DFT results

Within r²SCAN, Cu6AlSn (space group Pmm2) is found to have an electron occupation of the 5p subshell per tin atom of 3.4 and an occupied Sn 5p band centre relative to E_F of -4.18 eV.
Within r²SCAN, Sc2HfAu3 (space group Cmmm) is found to have a CIE L* of 67, a colour parameter a* of 9, a CIELAB b* (+ yellow, − blue) of 10 and a metric chroma C*_ab of 14.
Within HSE, C28H28CuN2O8 (space group P-1) is found to have a calculated minimum direct band gap of 2.87 eV.
AlZn2Y3 (space group P4/mmm) was studied in r²SCAN, where its rigidity modulus equals 39.9 GPa, its E-modulus equals 99.6 GPa, its Poisson's coefficient ν equals 0.25, its ρ equals 5.13 g/cm³, its modulus of hydrostatic compression equals 66.2 GPa and its universal anisotropy index A^U equals 1.3.
Within r²SCAN, Na3CrNp2N6 (space group C2/m) is found to have an average net Bader charge per Na atom of 0.84 e, an average net Bader charge per Cr atom of 1.59 e, an average net Bader charge per Np atom of 2.30 e and an average net Bader charge per N atom of -1.46 e.
BaCoCO3F2 (space group P63) was studied in r2SCAN+U, where its Curie–Weiss temperature equals -21 K.
Pu3MgRb2O12 (space group R-3m) was studied in r2SCAN shifted to the HSE06 gap, where its calculated excess of the optical onset over the energy gap equals 0.03 eV, its energy at which direct absorption first reaches 10 per micrometre equals 2.70 eV, its α_dir(589 nm) equals 0.00 per μm and its ideal PCE at 0.5 μm absorber thickness (direct transitions only) equals 8.3 %.
C4H12N6O4S2 (space group C2/c) was studied in HSE, where its calculated minimum direct band gap equals 3.17 eV and its calculated band gap with SOC equals 3.01 eV.